Simulation summary

crystal; system; theory; remark; result
bare Ir(111); band of the symmetric C-H stretch of CH3 bonded to Al and Ir (one mode per cell) at the reacting site before the step Cl* + AlMe2* → AlMe2Cl (earlier: AlMe2Cl monomer dissociates at its bond to Cl), 1.0 nm² cell; PBEsol; such values missed their lab check in r2SCAN+rVV10; ω_harm 2868 cm-1
α-cristobalite SiO2(101) with 4.9 single silanols per nm²; band of the O-H stretch of OH bonded to Ge (one mode per cell) at the reacting site after the step Ge-O-H* + HfCl4 → Ge-O-HfCl3* + HCl (earlier: GeCl4 binds at O-H and loses Cl as HCl, then H2O replaces the grafted group's Cl with OH, releasing HCl (three times)), 1.6 nm² cell; rev-vdW-DF2; "such values missed their lab check in r2SCAN+rVV10; the product may have lower forms"; ω_harm 3604 cm-1
Rh(111) (clean); "band of the bend of CH bonded to two C and Co (mixed with the C-C stretch of CH bonded to two C and Co; the highest in wavenumber of 6 such; 2 modes per cell) at the reacting site after the step CoCp(CO)2 → Co(C5H5)(CO)* + CO*, slab model with a cell area of 1.0 nm²"; r2SCAN+rVV10; "such values missed their lab check in r2SCAN+rVV10; the product may have lower forms"; "mean harmonic wavenumber weighted by IR intensity 1438 cm-1; harmonic wavenumber ν̃ of the deuterated analogue (D instead of H) 1322 cm-1"
clean Si(001)-2×1; band of the Si-Cl stretch of Cl bonded to Si (one mode per cell) at the reacting site after the step SiH3Cl(g) → SiH2Cl* + H* (at the two atoms of one dimer (bare Si and bare Ge)), 2.4 nm² cell; r2SCAN+rVV10; the product may have lower forms; "ω_harm 522 cm-1; harmonic wavenumber ν̃ of the deuterated analogue (D instead of H) 512 cm-1"